First-principles data

We ran HSE06 ΔSCF on r²SCAN+rVV10 geometries on a Cl atom (bonded to Si, and to Al of the surface) of intact adsorbed SiMe3Cl on bare α-Al2O3(1-102) (coverage 0.82 per nm²) (remark: its lab check passed, but had no case like this; at best metastable, as a reacted form is lower) and found that its Cl 2p3/2 BE (vs. E_vac of the adsorbate-free surface, one-point calibration to experiment) is 205.51 eV.